First-principles data

| Formula | Space group | Case | Theory | Mean atomic volume [Å³ per atom] |
|---|---|---|---|---|
| ordered Si₀.₂₅Ge₀.₇₅ | R3m | -1.5% equibiaxial strain in (0001) | r²SCAN50 | 20.9 |
| AgCa₂LiF₆ | R3 | - | PBEsol+D3(BJ) | 13.6 |
| Cs2AgIrCl6 | Fm-3m | - | r²SCAN | 26.6 |
| Au₂GeSe₃ | Imm2 | - | LDA | 24.2 |
| ordered Cd₀.₅Hg₀.₅Te | R3m | - | Stillinger-Weber (force field) | 33.8 |
| Zr2As | I4/mmm | at 16 GPa | r²SCAN | 17.8 |
| TiVNb2N2 | Imm2 | - | r²SCAN+SOC | 12.8 |
| ordered K₀.₅Na₀.₅TlI₂ | P2/m | ε_[100] = +1.5%, uniaxial | r²SCAN | 41.9 |
| Li3SbS4 | P-43m | -0.5% biaxial strain in the (001) plane | MACE-MPA-0 (machine-learned potential) | 22.3 |
| beta-platinum(II) iodide | - | - | GGA-PBEsol | 31.8 |
| CuCsClI | Cmcm | - | r²SCAN | 33.5 |
| Sn₂ZrSe₆ | C2/m | - | r²SCAN+rVV10 | 26.4 |
| TaYSbO | P4/nmm | - | r²SCAN | 19.7 |
| InPd₃ | Pmmn | - | GGA-PBEsol | 15.6 |
| Ta4WRe | P4/mmm | - | vdW-DF3-opt1 | 16.8 |
| PtPdSn | C2/m | - | optPBE-vdW | 17.9 |
| ordered Hf₀.₂₅Zr₀.₅Ti₀.₂₅O₂ | Imm2 | - | SevenNet-0 (machine-learned potential) | 12.5 |
| AlPtY₂ | Amm2 | - | HSE03 | 23.5 |
| Hf3SiO8 | P-43m | - | r²SCAN | 10.4 |
| β-hafnium molybdate | C2/c | ε_[100] = -1.5%, uniaxial | PET-OMat-S (machine-learned potential) | 13.3 |
| ordered AuTlI₁.₅Br₂.₅ | P1 | - | rVV10 | 35.5 |
| TiGeO4 | I-4m2 | -1.2% biaxial strain in the (110) plane | HISS | 10.6 |
| ordered ZnS₀.₆Se₀.₄ | Cm | - | MACE-MPA-0 (machine-learned potential) | 21.6 |
| LuYO₃ | R32 | - | GGA-PBEsol | 13.8 |